Simulation summary

DFT (PBEsol) predicts that tetragonal chromium cobalt nickel sulfide Cr₂Co₅NiS₈ (I4̄m2, tetragonal) has a heat of formation of -0.6 eV atom⁻¹. BLYP predicts that a (111) slab of cubic YbPb₃ intermetallic (Pm3̄m, cubic) (5.6 Å thin film) (remark: 4f levels left out) has a computed band gap Eg of 0.0 eV. In experiments on bulk YbPb3 (L1_2, Pm-3m), the band gap is 0 eV (a metal, no gap). PET-OMAD-S (machine-learned potential) predicts that monoclinic Sc₆Se₂Te₃S (C2, monoclinic) has an atomic volume of 22 Å3/atom. hybrid DFT (HSE06) gives a (001) slab of cubic manganese copper sulfide Mn₄CuS₈ (F4̄3m, cubic) (13.8 Å thin film) (remark: not the ground state; doubtful: it includes the strain energy of another functional's geometry) an E_surf of 0.2 J m-2. DFT (PBEsol) predicts that a (112̄0) slab of rhombohedral CdZn₄S₂Te₃ (R3m, rhombohedral) (4.2 Å thin film) has an electron affinity χ of 3.2 eV. rVV10 gives a freestanding sheet of monoclinic BiIn₂SbTe₆ (Pm, monoclinic) (thickness 1 layer) a heat of formation of -0.1 eV atom⁻¹. vdW-DF3-opt1 predicts that a (0001) slab of hexagonal Ru₃Ir intermetallic (P6₃/mmc, hexagonal) (8.6 Å thin film) has a work function φ of 5.4 eV. DFT (r2SCAN) gives a neutral missing indium atom (site 2 of 4) in rhombohedral In₄Ga₃P₂As₅ (R3m, rhombohedral) (simulation box of 42 atoms) an average outward relaxation of the first-neighbor shell around the defect of -0.344 Å and a largest displacement magnitude among host-lattice atoms of 0.385 Å. DFT (PBEsol) predicts that monoclinic Sc₃As₂Se (C2/c, monoclinic) has a heat of formation of -1.6 eV atom⁻¹. hybrid DFT (HSE06) predicts that tetragonal Rh₅Pt₂ intermetallic (I4/mmm, tetragonal) has a D(E) averaged from about 0.4 eV below to about 0.4 eV above EF of 0.982 states/eV per atom. AM05 predicts that B2 NiMn (Pm-3m) has a D(E) averaged from about 0.4 eV below to about 0.4 eV above EF of 0.750 states/eV per atom, a spin polarization near EF of -45.89 % and a largest on-site spin moment of 3.397 μB. DFT (r2SCAN) predicts that a (100) slab of monoclinic strontium tin sulfide SrSnS₂ (P2₁/m, monoclinic) (4.2 Å thin film) has a computed band gap Eg of 2.3 eV. hybrid DFT (HSE06) predicts that hafnium replacing zirconium (8-fold site) in hexagonal zirconium copper antimonide Zr₅CuSb₃ (P6₃/mcm, hexagonal) (substitution level 1/20) has a D(E) averaged from about 0.4 eV below to about 0.4 eV above EF of 0.452 states/eV per atom. optB88-vdW gives hexagonal Zr₆ZnBi₂ intermetallic (P6̄2m, hexagonal) a computed band gap Eg of 0.0 eV. PBEsol+D3 predicts that monoclinic thallium cadmium mercury selenide Tl₄CdHgSe₄ (P2/m, monoclinic) has a hole effective mass (harmonic mean over directions) of 1.406 m0. PET-OMat-S (machine-learned potential) predicts that a neutral missing tungsten atom (14-fold site) in trigonal WMoCr intermetallic (P3m1, trigonal) (36-atom host supercell, chemical potentials taken from the elemental phases) has an E_form of 3.1 eV. DFT (r2SCAN) predicts that orthorhombic MgSc₃Au₂ intermetallic (Pmc2₁, orthorhombic) has a cell length a of 4.631 Å, a unit-cell parameter b of 8.422 Å and a unit-cell edge length c of 6.406 Å. DFT (PBEsol) gives triclinic Sn₃Ge₅SeTe₇ (P1, triclinic) a cell length a of 4.234 Å, a unit-cell parameter b of 7.478 Å and a unit-cell edge length c of 14.07 Å. DFT (PBEsol) gives monoclinic hafnium titanium molybdenum nitride HfTiMo₂N₄ (C2/m, monoclinic) an incompressibility of 314 GPa. MACE-MPA-0 (machine-learned potential) predicts that the (001) surface of RuInO4 (P2/c) (10.4 Å film) (remark: not the ground state) has an E_surf of 0.9 J m-2. hybrid DFT (HSE06) predicts that Sb substituting for Pt in Sr3ZnPtO6 (R-3c) (1 in 4) (remark: doubtful: the run may have ended in a false, metastable or unconverged electronic or spin state) has a computed maximum gap around the Fermi energy of 3.717 eV and a computed highest occupied to lowest unoccupied eigenvalue gap of 0.000 eV. BEEF-vdW gives the (11-20) surface of Cd2Zn3S2Se3 (R3m) (8.0 Å film) an electron affinity χ of 4.3 eV. DFT (r2SCAN) gives the (100) surface of MgAgZn2 (I-4m2) (4.1 Å film) an average nearest-neighbor distance ⟨dNN⟩ of 2.671 Å, a slab thickness between the outermost nuclei of 2.694 Å and a shortest interatomic distance of 2.607 Å. SOGGA predicts that the (0001) surface of W3Te4 (R-3) (7.8 Å film) (remark: doubtful) has a work function φ of 4.5 eV. WC gives a (010) slab of orthorhombic TaNb₂Mo₃ intermetallic (Amm2, orthorhombic) (4.8 Å thin film) a work function φ of 3.4 eV. MACE-MPA-0 (machine-learned potential) predicts that a (112̄0) slab of rhombohedral In₂O₃ (8.3 Å thin film) has an E_surf of 1.2 J m-2. DFT (r2SCAN) gives tetragonal hafnium zirconium titanium nitride HfZrTi₂N₄ (P4mm, tetragonal) a heat of formation of -1.9 eV atom⁻¹. BEEF-vdW gives rhombohedral Pt₂CuZn intermetallic (R3̄m, rhombohedral) a D(E) averaged from about 0.4 eV below to about 0.4 eV above EF of 0.469 states/eV per atom. DFT (r2SCAN) gives tetragonal strontium palladium gallium silicide SrPd₂GaSi (P4/nmm, tetragonal) a cell length a of 4.356 Å, a unit-cell edge length c of 10.10 Å, a mass per unit volume of 6.903 g/cm^3, an average nearest-neighbor distance ⟨dNN⟩ of 2.652 Å and a shortest interatomic distance of 2.453 Å. vdW-DF2 gives Zr6RuPt2Si6 (Immm) (remark: doubtful: it includes the strain energy of another functional's geometry) a heat of formation of -0.7 eV atom⁻¹. HSE06+D3(BJ) gives a sheet of NbFeSe2 (P21/c) (2 layers) a work function φ of 4.7 eV. r²SCAN+D3(BJ)-ATM+SOC gives the (110) surface of Hf2NbCN2 (I4mm) (4.5 Å film) (remark: doubtful: it includes the strain energy of another functional's geometry) an E_surf of 1.9 J m-2.